DFT results

Task: estimate the r2SCAN result for cubic Cr (Pm-3n).
Answer: compression modulus 275 GPa
Experiment gives Cr (Im-3m) a bulk modulus of 160.2 GPa.

Q: What does r2SCAN give for a hexagonal AlZr4N3(10-12) slab (P63/mmc)?
A: The γ_surf is 2.0 J m-2.